First-principles data

Compound & Symmetry & Method & Remark & Alloy formation enthalpy from the Pmm2 parent compounds BaPbTi2O6 and BaCaTi2O6 [meV atom⁻¹] \\
\hline
Ti4PbCaBa2O12 & Fmm2 & MACE-MPA-0+D3(BJ) (machine-learned potential) & doubtful: the cell and its end members may not have kept one structure & -0.253 \\